Calculated properties

- 4H-SiC [P63mc], B on Si's site next to F on C's site, 4H polytype, charge +1, spin 1/2, on the hexagonal site of Si and the quasi-cubic site of C, about C1 symmetry, nucleus: Si with 3 C at 1.84 to 1.85 Å, with the most spin: DD-PBE0 on HSE06 geometries (remark: this charge is never the stable one; the isotropic part lacks core polarization) Si-29 contact hyperfine constant -243 MHz, anisotropic HF interaction constant b for ²⁹Si (defined by A∥ = a + 2b) -55.9 MHz